Simulation summary

Formula, Case, Method, Remark, "Core-level C 1s binding-energy shift (relative to C bonded to H, 2 C and Ru in gaseous RuCp2) [eV]", "Initial-state part of the C 1s shift (relative to C bonded to H, 2 C and Ru in gaseous RuCp2) [eV]", "Final-state (screening) part of the C 1s shift (relative to C bonded to H, 2 C and Ru in gaseous RuCp2) [eV]"
α-cristobalite SiO2(101) with 4.9 single silanols per nm², "C atom (in C5H5Ru; bonded to H, 2 C and Ru; one of 5 alike) of the adsorbed product of the step O-H* + RuCp2 → O-Ru(C5H5)* + CpH, coverage 0.61 per nm²", r2SCAN ΔSCF on r2SCAN+rVV10 geometries, not checked against measurements; the product may have lower forms, 0.54, 0.93, -0.39